Computed values

the aqueous reaction Si(CH3)(OSiH3)3 + H3PO4 → CH4 + Si(OSiH3)3(OP(O)(OH)2), undissociated molecules at 1 mol/L in pure water, no explicit solvent by ωB97M-V/SMD//B3LYP-D4 (remark: checked against only a few measurements) -> Gibbs energy of reaction at 25 °C -88.2 kJ/mol, electronic energy of reaction -104.3 kJ/mol
the aqueous reaction SiF(NHSiH3)3 + H2O → SiH3(NH2) + SiF(OH)(NHSiH3)2, undissociated molecules at 1 mol/L in pure water, no explicit solvent by PBE0-D3(BJ)/SMD//B3LYP-D4 (remark: checked against only a few measurements) -> Gibbs energy of reaction at 25 °C -30.3 kJ/mol